a vacuum-separated HfO2 (-111) slab containing 6 cation layers and constructed from the monoclinic structure (space group P21/c) (bare, doped with 1 Y for Hf and 1 interstitial H per 44 Å² cell, dopants in the second cation layer) was studied in r2SCAN+rVV10 (remark: this method missed its lab check), where its energy of segregation from the film centre (negative if exothermic) equals 0.018 eV per Y.